When Cl on N's site in wurtzite AlN (P63mc) (charge -1, spin 1/2, about Cs symmetry, nucleus: Al with 4 N at 1.83 to 1.90 Å, 5.22 Å from the atom with the most spin, mean of 4 alike) is calculated with HSE (remark: the isotropic part lacks core polarization), the principal ²⁷Al hyperfine value (smallest in size) is 17.3 MHz, the principal ²⁷Al hyperfine value (middle in size) is 17.7 MHz and the principal ²⁷Al hyperfine value (largest in size) is 20.3 MHz.
When a vacancy of Al next to interstitial H in α-Al2O3 (R-3c) (charge -1, spin 1/2, about C1 symmetry, nucleus: Al with 6 O at 1.82 to 1.98 Å, 1.93 Å from the atom with the most spin) is calculated with HSE (remark: the isotropic part lacks core polarization), the principal ²⁷Al hyperfine value (smallest in size) is -21.1 MHz, the principal ²⁷Al hyperfine value (middle in size) is -24.4 MHz and the principal ²⁷Al hyperfine value (largest in size) is -24.5 MHz.